First-principles data

We ran the study of doping limits (r2SCAN, against HSE06's band edges) on Sr4Zr3TiO12 in P-1 and found that its n-type dopability limit below the conduction-band minimum (CBM) is -0.64 eV and its p-type Fermi-level pinning energy above the valence-band maximum is 1.37 eV.
We ran the study of doping limits (r2SCAN, against HSE06's band edges) on Ag2CdSnS4 in I-4 and found that its n-type dopability limit below the conduction-band minimum (CBM) is 0.035 eV.